compound	method	remark	shortest interatomic distance to Co at the equilibrium adsorption site (lowest in energy) [angstrom]	adsorption height at the most stable site, measured from the clean surface's topmost atom [angstrom]	Bader charge at the preferred adsorption site [e]	adatom spin moment magnitude (Hirshfeld) at the preferred adsorption site [μ_B]
single Ru adatom on Co(0001) with 0.25 ML Pd substituted into the top layer	RPBE	the added element's arrangement is assumed	2.38	1.49	-0.08	1.97